DFT results

crystal & space group & case & functional & volume [Å³/atom] \\
\hline
ordered Si0.5Ge0.5 & P3m1 & at 1 GPa & PET-MAD-S 1.6 (machine-learned potential) & 21 \\
GeSiN2O & Cc & +1.5% biaxial strain in the (001) plane & DFT (PBEsol) & 13 \\